First-principles data

Within r2SCAN, interstitial H in a-InGaZnO4 cooled at a rate of 270 K ps⁻¹ (model 4 (168 atoms/cell), Fermi level at E_C, reservoir ½H2) (remark: a learned potential made the glass; the activation energy is too high, to judge by measurements) is found to have an E_form,min + E_mig (long-range), charge +1 of 0.00 eV.